Simulation summary

We ran r2SCAN on a neutral P vacancy (next to 3 Al and 1 Ga) in In2GaAl3P6 [Pm] (24-atom cell) and found that its average outward displacement of the defect's nearest neighbors is -0.066 Å and its greatest distance moved by any host atom is 0.213 Å.
We ran r2SCAN on a neutral vacancy on the Mo sublattice (V_Mo) (site 1 of 3) in Al10 Cu1 Mo4 Ni1 [No. 47] (32-atom simulation cell) and found that its average outward displacement of the defect's nearest neighbors is 0.014 Å and its greatest distance moved by any host atom is 0.187 Å.
When a neutral P-on-As antisite (site 2 of 2) in Ga3PAs2 [C2221] (24-atom cell) is calculated with r2SCAN, the average outward displacement of the defect's nearest neighbors is -0.056 Å and the greatest distance moved by any host atom is 0.059 Å.
We ran r2SCAN on neutral antisite W on the Al sublattice (W_Al) (site 1 of 6) in Al12 Nb1 Ti1 W2 [No. 47] (32-atom simulation cell) and found that its average outward displacement of the defect's nearest neighbors is -0.008 Å and its greatest distance moved by any host atom is 0.023 Å.
When a neutral Al vacancy (site 3 of 3) in In2GaAl3Sb6 [P1] (36-atom cell) is calculated with r2SCAN, the average outward displacement of the defect's nearest neighbors is -0.278 Å and the greatest distance moved by any host atom is 0.413 Å.
We ran r2SCAN on a neutral Sc-on-Ir antisite in Sc3Ir2NiSn3 [P31m] (27-atom cell) and found that its average outward displacement of the defect's nearest neighbors is 0.143 Å and its greatest distance moved by any host atom is 0.320 Å.
We ran r2SCAN+D3(BJ) on a neutral vacancy on the Zr sublattice (V_Zr) (next to 6 S) in Pt3 S5 Se5 Zr2 [No. 156] (45-atom simulation cell) and found that its average outward displacement of the defect's nearest neighbors is 0.093 Å and its greatest distance moved by any host atom is 0.565 Å.
We ran PBEsol on neutral antisite Sb on the Mn sublattice (Sb_Mn) (next to 2 Mn, 3 Sb and 3 Sn) in Mn4 Sb3 Sn1 [No. 187] (32-atom simulation cell) and found that its average outward displacement of the defect's nearest neighbors is 0.179 Å and its greatest distance moved by any host atom is 0.250 Å.
When a neutral vacancy on the Ge sublattice (V_Ge) (site 4 of 11) in ordered Sn0.0625Ge0.6875Si0.25 [No. 1] (32-atom simulation cell) is calculated with PBEsol, the average outward displacement of the defect's nearest neighbors is -0.263 Å and the greatest distance moved by any host atom is 0.577 Å.
When a neutral vacancy on the P sublattice (V_P) (site 2 of 5) in ordered Ga0.625Al0.375P [No. 25] (32-atom simulation cell) is calculated with PBEsol, the average outward displacement of the defect's nearest neighbors is -0.225 Å and the greatest distance moved by any host atom is 0.425 Å.
We ran r2SCAN on neutral antisite As on the Sb sublattice (As_Sb) in ordered In0.25Ga0.75As0.5Sb0.5 [No. 35] (32-atom simulation cell) and found that its average outward displacement of the defect's nearest neighbors is -0.133 Å and its greatest distance moved by any host atom is 0.139 Å.
When neutral antisite S on the Se sublattice (S_Se) in S1 Se1 Zr1 [No. 10] (24-atom simulation cell) is calculated with r2SCAN+D3(BJ), the average outward displacement of the defect's nearest neighbors is -0.024 Å and the greatest distance moved by any host atom is 0.025 Å.